First-principles data

α-cristobalite SiO2(101) with 4.9 single silanols per nm², band of the antisymmetric Al-O stretch of OH bonded to Al (mixed with the bend of OH bonded to Si; one mode per cell) at the reacting site before the step Al-O-H* + Hf(NMe2)4 → Al-O-Hf(NMe2)3* + HNMe2 (earlier: AlMe3 monomer binds at O-H and loses Me as CH4, then H2O replaces the grafted group's Me with OH, releasing CH4 (twice)), 1.6 nm² cell
functional: r²SCAN+rVV10
mean length of the stretching bonds: 1.723 Å
Cartesian force constant between the bond's two atoms (along the bond): 20.6 eV/Å²
share of the named motion in the band: 53 %